Calculated properties

Rb2PdOSe (space group Imm2), shear strain of +3.6% between the [010] and [001] directions
functional: BLYP
energy relative to the unstrained cell: 0.376 meV/atom
shear stress: 0.129 GPa